First-principles data

r2SCAN+U run on NiCo2Ti3(PO4)6 (R3) finished: mean Ni Bader volume = 8.5 Å3, mean Co Bader volume = 10.7 Å3, mean Ti Bader volume = 6.8 Å3, mean P Bader volume = 2.8 Å3, mean O Bader volume = 15.0 Å3
r2SCAN run on Zn5Ga12Al2 (C2/m) finished: mean Zn Bader volume = 16.6 Å3, mean Ga Bader volume = 19.7 Å3, mean Al Bader volume = 14.1 Å3
r2SCAN run on Ti5Fe4Ni (P4/mmm) finished: mean Ti Bader volume = 9.8 Å3, mean Fe Bader volume = 16.4 Å3, mean Ni Bader volume = 16.5 Å3
r2SCAN+U+rVV10 run on NiSO3·6H2O (R3) finished: mean Ni Bader volume = 9.0 Å3, mean H Bader volume = 1.7 Å3, mean S Bader volume = 15.7 Å3, mean O Bader volume = 16.8 Å3
r2SCAN run on Ca2NiIrSb2 (Ibam) finished: mean Ca Bader volume = 14.6 Å3, mean Ni Bader volume = 14.8 Å3, mean Ir Bader volume = 22.9 Å3, mean Sb Bader volume = 33.6 Å3
r2SCAN run on Ba2YNbO6 (Pn-3) finished: mean Ba Bader volume = 23.1 Å3, mean Y Bader volume = 11.8 Å3, mean Nb Bader volume = 8.7 Å3, mean O Bader volume = 14.1 Å3
r2SCAN run on Na3Li2AlSi2O8 (Cmce) finished: mean Na Bader volume = 8.4 Å3, mean Li Bader volume = 3.2 Å3, mean Al Bader volume = 3.5 Å3, mean Si Bader volume = 2.8 Å3, mean O Bader volume = 17.7 Å3
r2SCAN run on Cu3VTe3S (R3m) finished: mean Cu Bader volume = 15.5 Å3, mean V Bader volume = 11.0 Å3, mean Te Bader volume = 36.3 Å3, mean S Bader volume = 26.7 Å3
r2SCAN run on Al2O3 (P2/c) finished: mean Al Bader volume = 3.3 Å3, mean O Bader volume = 13.1 Å3
r2SCAN+rVV10 run on Na6InBr8 (Fm-3m) finished: mean Na Bader volume = 9.5 Å3, mean In Bader volume = 20.6 Å3, mean Br Bader volume = 41.3 Å3
r2SCAN run on Ni5ZnS (P4/mmm) finished: mean Ni Bader volume = 11.0 Å3, mean Zn Bader volume = 10.6 Å3, mean S Bader volume = 13.1 Å3
r2SCAN run on Ca8Al2Si (Immm) finished: mean Ca Bader volume = 18.6 Å3, mean Al Bader volume = 65.3 Å3, mean Si Bader volume = 58.1 Å3
r2SCAN run on BaAl2SiS6 (P1) finished: mean Ba Bader volume = 28.5 Å3, mean Al Bader volume = 5.2 Å3, mean Si Bader volume = 5.6 Å3, mean S Bader volume = 31.2 Å3
r2SCAN+rVV10 run on Y8PdS3 (P6_3mc) finished: mean Y Bader volume = 24.4 Å3, mean Pd Bader volume = 41.1 Å3, mean S Bader volume = 27.8 Å3
r2SCAN+rVV10 run on SiS2 (P21/c) finished: mean Si Bader volume = 5.7 Å3, mean S Bader volume = 32.3 Å3
r2SCAN+U run on Co2Fe3P6TeO24 (P1) finished: mean Co Bader volume = 10.8 Å3, mean Fe Bader volume = 7.5 Å3, mean P Bader volume = 2.8 Å3, mean Te Bader volume = 12.2 Å3, mean O Bader volume = 15.1 Å3
r2SCAN+rVV10 run on CsSbTe2 (P2_1/c) finished: mean Cs Bader volume = 39.8 Å3, mean Sb Bader volume = 30.9 Å3, mean Te Bader volume = 47.3 Å3
r2SCAN run on Ta3MnGa2C2 (P3m1) finished: mean Ta Bader volume = 13.6 Å3, mean Mn Bader volume = 10.5 Å3, mean Ga Bader volume = 18.2 Å3, mean C Bader volume = 10.9 Å3
r2SCAN run on TaMo2Si6 (C222) finished: mean Ta Bader volume = 13.4 Å3, mean Mo Bader volume = 14.4 Å3, mean Si Bader volume = 13.5 Å3
r2SCAN+rVV10 run on ZnIn2Po4 (I-4) finished: mean Zn Bader volume = 19.2 Å3, mean In Bader volume = 27.1 Å3, mean Po Bader volume = 44.7 Å3
r2SCAN+rVV10 run on C6O3N6 (P6_3/m) finished: mean C Bader volume = 8.0 Å3, mean O Bader volume = 17.2 Å3, mean N Bader volume = 13.8 Å3
r2SCAN run on Y5Ir4Ag (P4/mmm) finished: mean Y Bader volume = 14.3 Å3, mean Ir Bader volume = 27.0 Å3, mean Ag Bader volume = 27.8 Å3
r2SCAN run on K2PdCl4F2 (I4/mmm) finished: mean K Bader volume = 21.2 Å3, mean Pd Bader volume = 11.7 Å3, mean Cl Bader volume = 29.3 Å3, mean F Bader volume = 17.7 Å3
r2SCAN run on CaAu3Sn2 (C2/m) finished: mean Ca Bader volume = 14.3 Å3, mean Au Bader volume = 24.5 Å3, mean Sn Bader volume = 22.5 Å3